ordered ZrS1.5Se0.5 (P-3m1, no. 164) | rVV10 | enthalpy of formation: -1.60 eV/atom
W (Pm-3n), +0.5% uniaxial strain along [110] | DFT-r2SCAN | near-Fermi-level density of states (DOS, window half-width ≈ 0.2 eV): 0.286 states/eV per atom | total energy per atom referenced to zero strain: 0.415 meV per atom | axial stress under uniaxial loading (tensile positive): 1.628 GPa
Nb3C2P (P6_3/mmc, no. 194) | DFT-PBEsol | average volume per atom: 12.5 Å^3/atom
Rb3AsO4 (P63) | DFT-HSE06 | m_e*: 0.65 m₀